DFT results

Within DFT (r2SCAN), ordered ScTe0.5Se0.5 in #166 is found to have a DOS within ~0.2 eV of E_F of 0.554 states/eV per atom, an average band velocity magnitude at E_F of 3.252 10⁵ m/s, an orientationally averaged unscreened plasma frequency of 2.969 eV, an ab-plane unscreened plasma frequency of 3.420 eV, a Drude plasma frequency for light polarized along c of 1.745 eV and a direction-averaged ρλ of 22.28 10⁻¹⁶ Ω m².